Calculated properties

Calculations on off-center W on the Co site in CoSi2 (Fm-3m) with DFT-r2SCAN (remark: not checked against measurements) yield a formation energy relative to the most stable W site in the extreme Co-rich limit, where a native defect has zero formation energy of 1.78 eV, a formation energy relative to the most stable W site in the extreme Si-rich limit, where a native defect has zero formation energy of 0.69 eV and an E_f − E_f,min for W sites at mid-range chemical potentials of 1.16 eV. With harmonic transition-state theory on rev-vdW-DF2, we obtain for the reaction cyclo[CCCH2CHCHCCH2CH]* → cyclo[CCCH2CHCHCCHCH]* + H* on Rh(111) (remark: this method missed its lab check on barriers) a log10 k_fwd (s⁻¹) at 200 °C of 9.0, a log10 k_fwd (s⁻¹) at 300 °C of 9.7, a log10 k_fwd (s⁻¹) at 400 °C of 10.3 and a lg(k_rev/s⁻¹) at 300 °C, site-normalised, unit coverages of 5.8. Calculations on the CH3C(C)CH adsorbate on an ε-TaN(10-11) slab with N termination with RPBE//rev-vdW-DF2 (remark: the same calculation in rev-vdW-DF2 missed its lab check) yield an E_form using CH4 gas and H2 gas as references of 4.38 eV. Calculations on In adatom on freestanding N-doped divacancy graphene with 4 N atoms substituted at the vacancy edge with rev-vdW-DF2 on r2SCAN+rVV10 geometries (remark: not checked against measurements; leaving the opening costs more) yield a permeation barrier across the sheet, referenced to the landing site of 1.44 eV. Calculations on one Na atom on free-standing graphene with a divacancy whose 4 rim atoms are alternately substituted by N and O with RPBE on r2SCAN+rVV10 geometries (remark: not checked against measurements; leaving the opening costs more) yield a permeation barrier across the sheet, referenced to the landing site of 1.27 eV. With HSE06-D3(BJ)//r2SCAN+rVV10, we obtain for the reaction butanal → butanal* (bound by its C and its O) on native oxide of molybdenum, modeled as amorphous MoO3 with 4.1 OH per nm² (supercell area of 1.46 nm²) (remark: r2SCAN+rVV10 missed its lab check on barriers; a lower path may exist; one patch of a glass that a learned potential made) an activation barrier from the adsorbed state of 1.06 eV and a transition-state level, with the zero of energy at the separated reactants of 0.13 eV. With r2SCAN on r2SCAN+rVV10 geometries, we obtain for the 180° domain wall on (11-20) in wurtzite Al0.583Mg0.208Hf0.208N (the armchair inversion boundary, one random arrangement of 240 sites) (remark: not checked against measurements) an EDW of 224 mJ/m² and a mean barrier for uniform one-step translation of the domain wall without kinks or nuclei of 163 mJ/m². With LAK on r2SCAN geometries, we obtain for an O atom (bonded to 2 In and 2 Zn; 3.50 Å from the defect) at interstitial H (charge -1; as H on metal; nearest metals Zn at 1.7 Å, Zn at 1.8 Å, In at 2.4 Å, In at 3.2 Å and Ga at 3.2 Å) in amorphous InGaZnO_x (In/Ga/Zn molar ratio 4/2/3) (remark: such values missed their lab check; a learned potential made the glass; usually not the lowest form at this charge; includes a lasting rearrangement of the glass) a C_Q(¹⁷O) of -1.38 MHz. With LC-ωPBE-D3(BJ)/SMD//B3LYP-D4, we obtain for Ge–O hydrolysis of SiGe oxide by liquid water (cluster model: Ge(OH)3-OSiH3) (microsolvated by 3 additional waters, in pure water, associative channel) (remark: this method missed its lab check; the change with temperature is unreliable) a log10 of the Eyring rate constant per bond (s⁻¹) in pure water at 80 °C of 3.2 and a log10 of the Eyring rate constant per bond (s⁻¹) in pure water at 160 °C of 3.1. Calculations on a C atom (in C2H5; bonded to 3 H and C) of reacted AlEt3 (split into C4H10Al (on Si) and C2H5 (on Si)) on bare Si(100) p(2×2) surface with tilted dimers (θ = 0.85 nm⁻²) with HSE06 ΔSCF on r2SCAN+rVV10 geometries (remark: not checked against measurements; other products may be lower) yield a C 1s XPS chemical shift vs. C bonded to 3 H and one C in gaseous triethylaluminium of -0.77 eV. Calculations on interstitial bromine diffusion in Mo (Im-3m) with r2SCAN+rVV10 + harmonic transition-state theory on rescaled r2SCAN geometries and vibrations (remark: not checked against measurements; the small cell strains the interstitial, raising its energy; the small cell strains the saddle, raising its energy; rough, as the barrier is comparable to kT; most of the impurity would be trapped at vacancies, so a measured diffusivity would be lower) yield a common logarithm of the diffusion constant in m² s⁻¹ at 100 °C of -8.5, a common logarithm of the diffusion constant in m² s⁻¹ at 400 °C of -8.3, a common logarithm of the diffusion constant in m² s⁻¹ at 800 °C of -8.2, a diffusion Ea (local Arrhenius slope, 400 °C) of 0.03 eV and a log₁₀[D₀/(m² s⁻¹)] at 400 °C of -8.1. With HISS, we obtain for an In dangling bond with two As and one O back bonds near the interface between Al2O3 and In-terminated InAs(001) (0.7 Å into the InAs from interface 2, the lower cation-terminated (001) face of InAs against Al2O3, total charge 0, reaction: In• + H2 → In-H + H) (remark: one path at one site in one model; the released atom ends up bonded, not free; not checked against measurements) a reverse energy barrier of 0.09 eV. With r2SCAN+rVV10, we obtain for a single Mo adatom at a close-packed step of Ir(100) a distance to the closest Ir atom at the foot of the step of 2.47 angstrom, an AIM atomic charge at the step's foot of 0.98 e and a Hirshfeld spin moment, absolute value, at the step's foot of 0.00 Bohr magnetons. Calculations on the NH2⁺ + Sn + 2e⁻ fragmentation channel of gas-phase Sn(NH2) under electron ionization with CCSD(T)//ωB97X-D3(BJ) (remark: not checked against measurements; an atom's spin-orbit lowering may be too small) yield a thermochemical threshold at 0 K of 14.14 eV. With r2SCAN on r2SCAN+rVV10 geometries, we obtain for an O atom (bonded to C and Al, and to Al of the surface) of intact adsorbed AlMe2(OiPr) on clean RuAl(110) surface (θ = 1.00 nm⁻²) (remark: at best metastable, as a reacted form is lower) a ground-state Bader charge of O of -1.47 e, a Bader atomic charge q(O) in the core-hole final state, hole charge counted of -0.88 e and a screening electrons gained by the adsorbate with the core hole (Bader count, which overstates charge transfer) of 0.43. With r2SCAN + SOC, we obtain for K3Au5Pb (Imma) (r²SCAN meta-GGA geometry, axes labelled b, c, a from longest to shortest) a ρλ along the a axis at constant λ of 30.3 ×10⁻¹⁶ Ω m², a ρλ along the b axis at constant λ of 106 ×10⁻¹⁶ Ω m², a c-axis ρ₀λ figure of merit in the constant-mean-free-path approximation of 79.1 ×10⁻¹⁶ Ω m² and a product of bulk resistivity and electron mean free path ρ0λ (constant λ, conductivity averaged over directions) of 54.5 ×10⁻¹⁶ Ω m².